Calculated properties

NbAu5 [Cmmm], -2.4% uniaxial strain along [001] by MACE-MPA-0 (machine-learned potential) (remark: doubtful: it relaxed to a cell whose proportions differ from the given one's by over 8%) => softest optical mode frequency at q = 0 (negative if unstable) 59.16 cm-1
cubic IrPtAl₂ intermetallic [Fm3̄m] by optB88-vdW => volume per atom 14 A^3/atom
rhombohedral yttrium scandium aluminum nitride (YSc₂AlN₄) [R3̄m], at 6 GPa by PET-OMat-S (machine-learned potential) => volume per atom 11 A^3/atom
tetragonal Ga5 N4 Sb1 [I4̄m2] by TPSS (remark: doubtful: it includes the strain energy of another functional's geometry) => formation energy -0.2 eV per atom